Within LAK ΔSCF on r²SCAN geometries, an O atom (neighbours Ga at 1.84 Å (which has 3 O), In at 2.14 Å (5 O), In at 2.17 Å (5 O); 2.83 Å from the defect) at interstitial H (charge -1; as H on metal; nearest metals Ga at 1.6 Å, Zn at 2.1 Å, Ga at 3.2 Å, Zn at 3.4 Å and In at 3.7 Å) in amorphous InGaZnO4 of low density (4.75 g/cm³) (remark: not checked against measurements; a learned potential made the glass; usually not the lowest form at this charge; without the cell's charged background, about 0.2 eV higher per unit of positive charge) is found to have a ΔE<sub>B</sub>(O 1s) with respect to the pristine-film O average of -0.85 eV.